PBEsol (partly with r2SCAN force constants) + T-matrix and Boltzmann transport gives a vacancy on Hf's site in monoclinic HfO2 in P21/c (charge -4, no free-carrier scattering, 1e20 defects/cm³, 300 K, relaxation-time approximation) (remark: the same calculation in r2SCAN missed its lab check on dopants that give free carriers; the defect's scattering is probably a little low; the change in the bonds probably reaches beyond the atoms calculated; the host's anharmonic force constants fit less well than usual; a lower structure may have been missed; this charge state may not be the stable one) a phonon frequency (below which 50% of the heat is carried) of 2.0 THz and a phonon mean free path (below which 50% of the heat is carried) of 21 nm. r2SCAN on HSE06 geometries predicts that silicon-site aluminum in Si$_{2}$N$_{2}$O in No. 36 (charge 0, spin 1/2, about C1 symmetry, nucleus: O with 2 Si at 1.61 to 1.64 Å, 2.72 Å from the atom with the most spin) (remark: in a test radical the isotropic part was over 25% off the all-electron value) has an isotropic ¹⁷O hyperfine coupling a of -4.46 MHz and an axial ¹⁷O hyperfine coupling b (A∥ = a + 2b) of -5.63 MHz. PBEsol gives C40 VSi2 in P6222 (remark: not checked against measurements) a ballistic conductance per area (across the (0001) plane) of 0.450 ×10¹⁵ S/m², a ballistic conductance per area (across the (10-10) plane) of 0.435 ×10¹⁵ S/m², a ballistic conductance per area (across the (11-20) plane) of 0.440 ×10¹⁵ S/m², a ballistic conductance per area (across the (10-11) plane) of 0.472 ×10¹⁵ S/m² and a ballistic conductance per area (mean over all planes) of 0.464 ×10¹⁵ S/m². PBE0-D3(BJ) predicts that gaseous Co(CO)2(NO)(PEt3) has a Co-C distance (centre to ligand) of 1.774 Å, a Co-N distance (centre to ligand) of 1.639 Å, a Co-P distance (centre to ligand) of 2.190 Å, an intrinsic atomic orbital charge on the central Co of 0.60 e and a Bader charge on the central Co of 0.57 e. HSE06 gives the self-trapped-hole peroxide state (q = +2) in a-In-Ga-Zn-O with In:Ga:Zn = 10:1:1 (within a few angstroms of a valence-band-edge oxygen atom, originally with indium neighbors at 2.04, 2.06 and 2.11 Å, Fermi energy at the conduction band edge, with respect to the perfect film) (remark: a learned potential made the glass; not checked against measurements, and a related check on crystals missed; one site in one model) a formation energy (charge +2) of 2.11 eV. B2GP-PLYP-D3(BJ)//ωB97X-D3(BJ) predicts that cleavage of the OsOF–O bond in gas-phase OsO$_{2}$F (remark: not checked against measurements) has a bond dissociation energy at 0 K of 6.27 eV. optB88-vdW//rev-vdW-DF2 predicts that the reaction SiHF3* → SiF3* + H* on Ir(211) (remark: not checked against measurements) has a reaction energy (each species adsorbed separately) of -1.71 eV. G0W0@r2SCAN + r2SCAN relaxation energies gives lead-site germanium in tetragonal perovskite PbTiO$_{3}$ (remark: a charge may not be stable; the host's gap is unsure; not converged with the cell's size; not checked against measurements) a transition level above valence band (+2/+1) of 1.37 eV and a transition level above valence band (+1/0) of 1.02 eV. r2SCAN with HSE06 band edges + a hydrogenic model with r2SCAN's band mass gives hydrogen in an interstitial position in WO$_{3}$ in No. 14 (remark: a lower state may be missing; the host's gap is unsure) a transition level above valence band (+1/0) of 3.09 eV and a transition level below conduction band (+1/0) of 0.01 eV. transition-state theory on r2SCAN+rVV10 predicts that the reaction HfCl4 → HfCl3* + Cl* on amorphous InGaZnO$_{4}$ with 6.9 OH per 100 Å² of surface (1.16 nm² surface unit cell, gas-phase pressure of 10 Pa) (remark: this method missed its lab check on sticking probabilities; a lower path may exist; an unconfirmed saddle; includes a rearrangement of the surface; one patch of a glass that a learned potential made; other bonds change too; the adsorbed molecule has a nearly broken bond; the slab has a lower form; with estimated vibrations) has a Arrhenius activation energy of the reaction from the adsorbed state (250 °C) of 1.44 eV, a log10 of the prefactor of the reaction from the adsorbed state in s⁻¹ (250 °C) of 12.8, a log10 of the rate constant of the reaction from the adsorbed state in s⁻¹ (250 °C) of -1.1 and a log10 of the forward rate per site in s⁻¹, ignoring the reverse reaction (250 °C) of -1.1. r2SCAN predicts that wz-ZnO with a cation-site Cd concentration of 25% (film orientation (0001), -2% biaxial strain, Zn$_{36}$Cd$_{12}$O$_{48}$ simulation cell, one quasi-random structure) (remark: not checked against measurements) has a static permittivity perpendicular to c (at fixed strain) of 9.52 and a static permittivity along c (at fixed strain) of 10.26. r2SCAN+rVV10 gives one CH4 molecule in hydrogenated amorphous silicon carbonitride (SiCN:H) with 39% H (modelled as Si36N22C28H54) (at one cell's bottleneck, centred 1.97 Å from the nearest atom of the undisturbed glass, closest contact H to H 1.91 Å, at the transition state) (remark: the glass is a bond-switching model; one of the path's saddles is unconfirmed, so the barrier may be too low) a Bader charge of the molecule of -0.01 e, a longest bond length in the molecule of 1.092 Å, a largest displacement of an atom of the glass of 0.47 Å and a strain energy of the glass of 0.27 eV.